With r²SCAN, we obtain for Y2O2Se [P-3m1] a rms displacement along one axis at 298 K (Y) of 0.065 Å, a rms displacement along one axis at 298 K (O) of 0.076 Å and a rms displacement along one axis at 298 K (Se) of 0.073 Å.
Calculations on the Fe-Co-Ga compound FeCo₆Ga₅ [Cmmm] with r²SCAN yield a rms displacement along one axis at 298 K (Fe) of 0.063 Å, a rms displacement along one axis at 298 K (Co) of 0.067 Å and a rms displacement along one axis at 298 K (Ga) of 0.066 Å.
With r²SCAN, we obtain for the zirconium palladium nitride Zr₄Pd₂N [Fd-3m] a rms displacement along one axis at 298 K (Zr) of 0.074 Å, a rms displacement along one axis at 298 K (Pd) of 0.096 Å and a rms displacement along one axis at 298 K (N) of 0.073 Å.
With r²SCAN+U, we obtain for Pb8MnSi6O21 [R-3c] a rms displacement along one axis at 298 K (Pb) of 0.105 Å, a rms displacement along one axis at 298 K (Mn) of 0.089 Å, a rms displacement along one axis at 298 K (Si) of 0.082 Å and a rms displacement along one axis at 298 K (O) of 0.111 Å.
With r²SCAN, we obtain for ZnMg₂Se₂S [Cmc2₁] a rms displacement along one axis at 298 K (Mg) of 0.119 Å, a rms displacement along one axis at 298 K (Zn) of 0.115 Å, a rms displacement along one axis at 298 K (Se) of 0.108 Å and a rms displacement along one axis at 298 K (S) of 0.103 Å.
Calculations on Cu₂BS₃ [Cc] with r²SCAN yield a rms displacement along one axis at 298 K (Cu) of 0.098 Å, a rms displacement along one axis at 298 K (B) of 0.083 Å and a rms displacement along one axis at 298 K (S) of 0.079 Å.
Calculations on the lanthanum manganese nitride LaMnN₂ [Pmmn] with r²SCAN yield a rms displacement along one axis at 298 K (La) of 0.064 Å, a rms displacement along one axis at 298 K (Mn) of 0.064 Å and a rms displacement along one axis at 298 K (N) of 0.077 Å.
With r²SCAN, we obtain for the zinc gallium chromium sulfide Zn₃GaCr₈S₁₆ [R3m] a rms displacement along one axis at 298 K (Zn) of 0.089 Å, a rms displacement along one axis at 298 K (Ga) of 0.080 Å, a rms displacement along one axis at 298 K (Cr) of 0.073 Å and a rms displacement along one axis at 298 K (S) of 0.077 Å.
With r²SCAN, we obtain for the sodium neodymium osmium oxide NaNd₂OsO₆ [P2₁/c] a rms displacement along one axis at 298 K (Na) of 0.086 Å, a rms displacement along one axis at 298 K (Nd) of 0.074 Å, a rms displacement along one axis at 298 K (Os) of 0.058 Å and a rms displacement along one axis at 298 K (O) of 0.086 Å.
With r²SCAN, we obtain for the barium yttrium indium oxide Ba₂YInO₅ [Cmc2₁] a rms displacement along one axis at 298 K (Ba) of 0.091 Å, a rms displacement along one axis at 298 K (Y) of 0.075 Å, a rms displacement along one axis at 298 K (In) of 0.081 Å and a rms displacement along one axis at 298 K (O) of 0.093 Å.
Calculations on pyrite-type OsTe₂ with r²SCAN yield a rms displacement along one axis at 298 K (Os) of 0.052 Å and a rms displacement along one axis at 298 K (Te) of 0.057 Å.
With r²SCAN, we obtain for Li₄NH [I4₁/a] a rms displacement along one axis at 298 K (Li) of 0.133 Å, a rms displacement along one axis at 298 K (N) of 0.099 Å and a rms displacement along one axis at 298 K (H) of 0.175 Å.
With r²SCAN, we obtain for the yttrium gold oxide YAuO₃ [P2₁/m] a rms displacement along one axis at 298 K (Y) of 0.067 Å, a rms displacement along one axis at 298 K (Au) of 0.063 Å and a rms displacement along one axis at 298 K (O) of 0.079 Å.
Calculations on orthorhombic Ca₂Ge with r²SCAN yield a rms displacement along one axis at 298 K (Ca) of 0.118 Å and a rms displacement along one axis at 298 K (Ge) of 0.107 Å.
With r²SCAN, we obtain for SrMgH4 [Cmc21] a rms displacement along one axis at 298 K (Sr) of 0.115 Å, a rms displacement along one axis at 298 K (Mg) of 0.098 Å and a rms displacement along one axis at 298 K (H) of 0.173 Å.
Calculations on Ca₂Ba₂As₂O [I4/mmm] with r²SCAN+rVV10 yield a rms displacement along one axis at 298 K (Ba) of 0.099 Å, a rms displacement along one axis at 298 K (Ca) of 0.094 Å, a rms displacement along one axis at 298 K (As) of 0.092 Å and a rms displacement along one axis at 298 K (O) of 0.092 Å.
With r²SCAN, we obtain for Mg₂Ge₃O₈ [C2/m] a rms displacement along one axis at 298 K (Mg) of 0.075 Å, a rms displacement along one axis at 298 K (Ge) of 0.059 Å and a rms displacement along one axis at 298 K (O) of 0.069 Å.
With r²SCAN, we obtain for Na2B2S5 [Pnma] a rms displacement along one axis at 298 K (Na) of 0.213 Å, a rms displacement along one axis at 298 K (B) of 0.152 Å and a rms displacement along one axis at 298 K (S) of 0.167 Å.
With r²SCAN, we obtain for alpha-LaS₂ [P2₁/c] a rms displacement along one axis at 298 K (La) of 0.083 Å and a rms displacement along one axis at 298 K (S) of 0.092 Å.
With r²SCAN+rVV10, we obtain for the barium calcium antimonide BaCa₂Sb₂ [P-3m1] a rms displacement along one axis at 298 K (Ba) of 0.115 Å, a rms displacement along one axis at 298 K (Ca) of 0.116 Å and a rms displacement along one axis at 298 K (Sb) of 0.109 Å.
Calculations on SrCuScSe3 [Cmcm] with r²SCAN yield a rms displacement along one axis at 298 K (Sr) of 0.116 Å, a rms displacement along one axis at 298 K (Cu) of 0.117 Å, a rms displacement along one axis at 298 K (Sc) of 0.096 Å and a rms displacement along one axis at 298 K (Se) of 0.092 Å.
With r²SCAN, we obtain for the zirconium fluoride ZrF₄ [P4₂/m] a rms displacement along one axis at 298 K (Zr) of 0.060 Å and a rms displacement along one axis at 298 K (F) of 0.095 Å.
Calculations on MgCd2ZnO4 [Imma] with r²SCAN yield a rms displacement along one axis at 298 K (Mg) of 0.076 Å, a rms displacement along one axis at 298 K (Cd) of 0.072 Å, a rms displacement along one axis at 298 K (Zn) of 0.080 Å and a rms displacement along one axis at 298 K (O) of 0.081 Å.
Calculations on the sodium calcium aluminum fluoride Na₂Ca₃Al₂F₁₄ [I2₁3] with r²SCAN yield a rms displacement along one axis at 298 K (Na) of 0.157 Å, a rms displacement along one axis at 298 K (Ca) of 0.086 Å, a rms displacement along one axis at 298 K (Al) of 0.082 Å and a rms displacement along one axis at 298 K (F) of 0.109 Å.
Calculations on Be₂GeSiN₄ [I-4] with r²SCAN yield a rms displacement along one axis at 298 K (Be) of 0.066 Å, a rms displacement along one axis at 298 K (Ge) of 0.048 Å, a rms displacement along one axis at 298 K (Si) of 0.049 Å and a rms displacement along one axis at 298 K (N) of 0.055 Å.
With r²SCAN, we obtain for MgAlF6 [Fm-3m] a rms displacement along one axis at 298 K (Mg) of 0.085 Å, a rms displacement along one axis at 298 K (Al) of 0.081 Å and a rms displacement along one axis at 298 K (F) of 0.132 Å.
With r²SCAN, we obtain for Nd3TaO7 [C2221] a rms displacement along one axis at 298 K (Nd) of 0.071 Å, a rms displacement along one axis at 298 K (Ta) of 0.061 Å and a rms displacement along one axis at 298 K (O) of 0.089 Å.
With r²SCAN, we obtain for BaNd2ZnO5 [I4/mcm] a rms displacement along one axis at 298 K (Ba) of 0.084 Å, a rms displacement along one axis at 298 K (Nd) of 0.065 Å, a rms displacement along one axis at 298 K (Zn) of 0.072 Å and a rms displacement along one axis at 298 K (O) of 0.092 Å.
Calculations on the barium tin oxide Ba₂Sn₃O₈ [C2/m] with r²SCAN yield a rms displacement along one axis at 298 K (Ba) of 0.086 Å, a rms displacement along one axis at 298 K (Sn) of 0.070 Å and a rms displacement along one axis at 298 K (O) of 0.089 Å.
Calculations on Ca4Si2O7F2 [P21/c] with r²SCAN yield a rms displacement along one axis at 298 K (Ca) of 0.084 Å, a rms displacement along one axis at 298 K (Si) of 0.069 Å, a rms displacement along one axis at 298 K (O) of 0.102 Å and a rms displacement along one axis at 298 K (F) of 0.096 Å.
Calculations on the bismuth tantalum oxide BiTa₇O₁₉ [P-6c2] with r²SCAN yield a rms displacement along one axis at 298 K (Bi) of 0.106 Å, a rms displacement along one axis at 298 K (Ta) of 0.068 Å and a rms displacement along one axis at 298 K (O) of 0.087 Å.
Calculations on the lithium nickel phosphide LiNi₂P₂ [I4/mmm] with r²SCAN yield a rms displacement along one axis at 298 K (Li) of 0.153 Å, a rms displacement along one axis at 298 K (Ni) of 0.080 Å and a rms displacement along one axis at 298 K (P) of 0.075 Å.